Computed values

At the DFT (PBEsol) level, TiVCN in R3m, no. 160 shows a formation enthalpy of -1.13 eV atom⁻¹.